Calculated properties

According to r2SCAN+rVV10, InNS$_2$Zn$_2$ (Cmc2$_1$, No. 36) has a magnetic moment of 0.00 μB/atom.
At the HSE level, Cl$_2$CsGaS (Immm, No. 71) shows a magnetic moment of 0.00 μB/atom.
According to r²SCAN, CoMn$_2$ (P$\bar{3}$m1, No. 164) has a magnetic moment of 0.00 μB/atom.
At the r²SCAN level, NiTe$_2$Ti (P$\bar{3}$m1, No. 164) shows a magnetic moment of 0.00 μB/atom.
According to r2SCAN+rVV10, In$_2$IrRh (Fm$\bar{3}$m, No. 225) has a magnetic moment of 0.00 μB/atom.
According to r²SCAN, CuGaSSe (I2$_1$2$_1$2$_1$, No. 24) has a magnetic moment of 0.00 μB/atom.
At the GGA-PBEsol level, InReSc$_2$Ti$_2$ (P4/mmm, No. 123) (remark: the magnetic order is undecided) shows a magnetic moment of 0.00 μB/atom.
At the r2SCAN+rVV10 level, InRbS$_2$ (C2/c, No. 15) shows a magnetic moment of 0.00 μB/atom.
According to r²SCAN, AlCsHgSe$_3$ (P2$_1$/c, No. 14) has a magnetic moment of 0.00 μB/atom.
At the r²SCAN level, Nb7Bi (Pm-3) shows a magnetic moment of 0.00 μB/atom.
At the r2SCAN+rVV10 level, AsO$_4$Sb (P$\bar{1}$, No. 2) shows a magnetic moment of 0.00 μB/atom.
At the r²SCAN level, BeNi$_2$Zn (P4/mmm, No. 123) shows a magnetic moment of 0.00 μB/atom.
At the r²SCAN level, carborundum (SiC) (P6cc, No. 184) shows a magnetic moment of 0.00 μB/atom.
According to rev-vdW-DF2, LiMg2SbP (Cm) has a magnetic moment of 0.00 μB/atom.
According to r2SCAN+rVV10, SbSc$_3$Te$_2$ (Cmcm, No. 63) has a magnetic moment of 0.00 μB/atom.
According to r2SCAN+rVV10, As$_2$CsInSb$_2$ (C2, No. 5) has a magnetic moment of 0.00 μB/atom.
According to r²SCAN, Ir3B (R-3c) has a magnetic moment of 0.00 μB/atom.
According to r2SCAN+U, MoNb$_2$O$_3$ (P4/mmm, No. 123) has a magnetic moment of 0.00 μB/atom.
At the r²SCAN level, CdPSb (P4$_1$22, No. 91) shows a magnetic moment of 0.00 μB/atom.
At the GGA-PBEsol level, V2CP MAX phase (P63/mmc) shows a magnetic moment of 0.00 μB/atom.
According to HSE, B$_3$C$_{11}$F$_2$Li$_5$ (P3, No. 143) has a magnetic moment of 0.00 μB/atom.
At the rev-vdW-DF2 level, NNa$_2$ (Fmm2, No. 42) shows a magnetic moment of 0.00 μB/atom.
According to r²SCAN, NaMgBr2Cl (Pnma) has a magnetic moment of 0.00 μB/atom.
According to r2SCAN+rVV10, rhombohedral DyKTe2 (R-3m) (remark: 4f moments left out) has a magnetic moment of 0.00 μB/atom.
According to r2SCAN+rVV10, Cs$_2$FSbSn (R3m, No. 160) has a magnetic moment of 0.00 μB/atom.
At the HSEsol level, CuITe$_2$Zn$_2$ (P3m1, No. 156) shows a magnetic moment of 0.00 μB/atom.
According to rev-vdW-DF2, tin(II) oxide (SnO) (Cmce, No. 64) has a magnetic moment of 0.00 μB/atom.
According to r2SCANh, Ag$_3$BeCuSSe$_7$Si$_2$Zn (P1, No. 1) has a magnetic moment of 0.00 μB/atom.
At the r2SCAN+rVV10 level, Hg$_2$Se$_6$Ta$_3$ (R3m, No. 160) (remark: the magnetic order is undecided) shows a magnetic moment of 0.20 μB/atom.
At the r2SCAN+rVV10 level, HfS$_2$Sn (P6$_3$/mmc, No. 194) (remark: the magnetic order is undecided) shows a magnetic moment of 0.16 μB/atom.
At the r²SCAN level, NdCoC$_{2}$ (Amm2) (remark: 4f moments left out) shows a magnetic moment of 0.00 μB/atom.
According to r²SCAN, CNScZr (R3m, No. 160) has a magnetic moment of 0.00 μB/atom.